Calculated properties

HSE06 (partly with r2SCAN force constants) + T-matrix and Boltzmann transport predicts that interstitial P in B1 MgO (q = -1, no scattering by free electrons or holes) (remark: the same calculation in r2SCAN missed its lab check on dopants that give free carriers; the defect's scattering is probably a little low) has a threshold defect concentration (lowering the lattice thermal conductivity at 300 K by 10%) of 1.1e+19 cm⁻³ and a threshold defect concentration (lowering the lattice thermal conductivity at 300 K by 50%) of 1.5e+20 cm⁻³.
harmonic transition-state theory on rev-vdW-DF2 gives H atom transfer from adsorbed HCN to the Al-terminated NiAl(100) surface, leaving CN* (remark: this method missed its lab check on barriers) a log10 of the forward rate constant in s⁻¹ (200 °C) of 2.0, a log10 of the forward rate constant in s⁻¹ (300 °C) of 4.1, a log10 of the forward rate constant in s⁻¹ (400 °C) of 5.6, a log10 of the backward rate constant in s⁻¹ (300 °C, per site at unit coverages) of 4.7 and a log10 of the reaction probability per collision from the gas (300 °C) of 0.0.
r2SCAN predicts that a Si dangling bond (backed by three C) with added S near the interface of nitrided SiO2 on the polar faces of 4H-SiC (0.7 Å deep on the 4H-SiC side of interface 1, nitrided SiO<sub>2</sub>/Si-face 4H-SiC(0001)) (remark: one site in one model; a lower structure may be missing; its depth differs with its charge; the same calculation in HSE06 missed its lab check) has a transition level above valence band of 4H-SiC (0/-1) of 1.20 eV.
HSE06 ΔSCF on r2SCAN+rVV10 geometries predicts that a C atom (in C11H24N3Zr; bonded to H, 2 C and Zr; one of 5 alike) of reacted ZrCp(NMe2)3 (turned into C11H24N3Zr (with H from the slab, on O)) on a-SiO<sub>2</sub> with OH coverage of 4.1 nm⁻² (θ = 0.69 nm⁻²) (remark: not checked against measurements; one small patch, and a learned potential made the glass; the surface is metastable, as it has a lower form; other products may be lower) has a core-level C 1s binding-energy shift (relative to C bonded to H, 2 C and Zr in gaseous ZrCp(NMe2)3) of -0.11 eV.
PBEsol on r2SCAN geometries predicts that Re diffusion by exchange with a vacancy in Ta<sub>2</sub>AlC in No. 194 (replacing aluminum, with an aluminum-site vacancy as its partner) (remark: not checked against measurements; activation energies built on it missed their lab check) has a migration barrier (within the (001) plane) of 1.38 eV and a top of the highest hop in which the guest moves (above the lowest guest-vacancy pair) of 1.38 eV.
r2SCAN gives an In atom (bonded to 5 O and 1 H; to 6 O without the defect; 2.16 Å from the defect) at an O vacancy holding one H (charge +1; as H on metal; the missing O was bonded to 2 In and 1 Ga; nearest metals In at 1.8 Å, In at 2.2 Å, Ga at 2.8 Å, In at 3.2 Å and In at 3.6 Å) in amorphous In-Ga-Zn-O (In:Ga:Zn = 10:1:1) (remark: such values missed their lab check, which had only other elements; a learned potential made the glass) a quadrupole coupling C_Q of ¹¹⁵In of 229 MHz and a field-gradient asymmetry η of 0.76.
PBEsol gives Co at the Mo(110)/N-terminated wurtzite AlN(000-1) coincidence interface (A = 0.84 nm² per solute, coincidence lattice of 6:5 surface meshes, azimuthal rotation 19.5°, AlN strained by 1.4% and -0.6%) (remark: the same calculation in r2SCAN missed its lab check; an idealized interface, with no sites tried inside the AlN) a Rice-Wang change in the work of separation per solute atom (negative if embrittling) (solute on the Mo fracture surface) of -0.10 eV.
r2SCAN gives an O atom (bonded to 4 Zn; 3.72 Å from the defect) at interstitial H (charge -1; as a hydroxyl; nearest metals Zn at 2.5 Å, Zn at 2.5 Å, Zn at 2.8 Å, Zn at 2.9 Å and Ga at 3.0 Å) in Ga-Zn-O in the amorphous phase (Ga:Zn at. ratio 1:5) (remark: such values missed their lab check; a learned potential made the glass; metals trap two of the electrons, and in HSE06 such forms are almost never as stable as charge +1; includes a lasting rearrangement of the glass) a quadrupole coupling C_Q of ¹⁷O of -1.14 MHz and a field-gradient asymmetry η of 0.85.
HSE06 gives a pair made of Sn incorporated on the In sublattice and an O interstitial in bixbyite In<sub>2</sub>O<sub>3</sub> (charge 0, spin 1/2, on the In site with 6 O at a mean 2.19 Å, about C1 symmetry, nucleus: Sn with 7 O at 2.04 to 2.22 Å, part of the defect, 2.04 Å from the atom with the most spin) (remark: this charge is never the stable one; the isotropic part lacks core polarization) an isotropic ¹¹⁹Sn hyperfine coupling a of 310 MHz and an axial ¹¹⁹Sn hyperfine coupling b (A∥ = a + 2b) of 8.79 MHz.
r2SCAN+rVV10 gives the reaction CH3* + H* → CH4(g) (recombinative desorption) at the two atoms of one dimer (Si-CH3 and Si-H) on otherwise H-covered 3C-SiC(001)-2×1 (1.52 nm² cell) (remark: not checked against measurements; other bonds change too) a reaction energy (to the separated products) of 2.83 eV, a reaction energy (to the adsorbed products, before desorption) of 2.65 eV and a desorption energy of the gaseous product of 0.18 eV.
r2SCAN predicts that polar orthorhombic Hf<sub>0.5</sub>Zr<sub>0.5</sub>O<sub>2</sub> (space group 29) with a cation-site Sn fraction of 6.25% (epitaxially strained to the (001) plane of the polar phase at +2% biaxial strain, in its own lowest-energy orientation, single Hf<sub>15</sub>Zr<sub>15</sub>Sn<sub>2</sub>O<sub>64</sub> SQS) (remark: not checked against measurements) has a shortest edge of the pseudocubic cell of 5.001 Å, a middle edge of the pseudocubic cell of 5.148 Å and a longest edge of the pseudocubic cell of 5.381 Å.
HSE06 predicts that a vacancy of Ga next to a vacancy of Sb in zinc-blende GaSb in F-43m (in its lowest form at each charge) (remark: a charge isn't stable at this strain; not checked against measurements) has a transition level above the valence band top at +2% biaxial strain in the (001) plane in the most favourable orientation (0/-2) of 0.407 eV.